We ran r²SCAN on CrSmB₄ in Pbam, no. 55 and found that its second-order elastic constant C11 is 493 GPa, its second-order elastic constant C12 is 53.0 GPa, its second-order elastic constant C13 is 78.0 GPa, its second-order elastic constant C22 is 490 GPa, its second-order elastic constant C23 is 83.2 GPa and its second-order elastic constant C33 is 377 GPa.
When C7H2Ag2O6 in C2/c is calculated with r2SCAN+rVV10, the second-order elastic constant C44 is 25.9 GPa, the second-order elastic constant C55 is 35.3 GPa, the second-order elastic constant C66 is 23.3 GPa, the second-order elastic constant C15 is -24.9 GPa, the second-order elastic constant C25 is -27.9 GPa and the second-order elastic constant C35 is -27.2 GPa.
We ran r²SCAN on Al₆Ga₂Ag₃ in R3̄m, no. 166 and found that its aluminum 3p occupation number per atom is 2.2 and its EF-referenced center of mass of the occupied Al 3p partial DOS is -4.35 eV.
When Pd₂IrLa₄ in C2/m, no. 12 is calculated with r²SCAN, the width of the hyperbolic frequency range is 0.00 eV and the mean imaginary dielectric constant ε₂ due to interband transitions at wavelengths of 800 to 2500 nm is 31.
We ran r2SCAN+rVV10 on KCuPaTe3 in Cmcm and found that its protactinium 5f band centre (filled states only, valence band top at zero) is -0.74 eV, its tellurium 5s occupation number per atom is 1.7, its tellurium 5s band centre (filled states only, valence band top at zero) is -11.20 eV, its tellurium 5p occupation number per atom is 4.5 and its tellurium 5p band centre (filled states only, valence band top at zero) is -2.80 eV.
We ran r2SCAN+rVV10 on SnTeI₆ in C2/m, no. 12 and found that its real relative permittivity (n² − k²) at 633 nm is 6.4 and its optical dielectric constant (imaginary part, 633 nm) is 5.4.
We ran r²SCAN on In₆Mg₇ in R3̄m, no. 166 and found that its real relative permittivity (n² − k²) at 633 nm is -32 and its optical dielectric constant (imaginary part, 633 nm) is 13.
We ran r²SCAN on MnNa₅S₄ in Pmmn, no. 59 and found that its hole effective mass along a is 0.87 m_e, its m*h,b is 3.9 m_e and its m*h,∥c is 23 m_e.
When AuNiLa₂ in Pmc2₁, no. 26 is calculated with r²SCAN, the La-5d N(EF) per eV per La atom is 1.20, the La-4f N(EF) per eV per La atom is 0.11, the Ni-3d N(EF) per eV per Ni atom is 0.34 and the Au-5d N(EF) per eV per Au atom is 0.063.
We ran r²SCAN on SrAs₂O₆ in P3̄1m, no. 162 and found that its average volume per atom is 12.5 Å^3/atom.
We ran r²SCAN on Al₃WSc₂ in P6₃/mmc, no. 194 and found that its bulk resistivity times mean free path along the axis where the product is largest is 31.8 ×10⁻¹⁶ Ω m².
When AcNa₃S₃ in R3̄, no. 148 is calculated with r2SCAN+SOC, the valence-band spin splitting Δv is 0.00 meV, the linear-in-k valence-band spin-splitting parameter is 0.00 eV Å, the CB spin splitting is 0.00 meV and the spin-splitting strength α in the conduction band is 0.00 eV Å.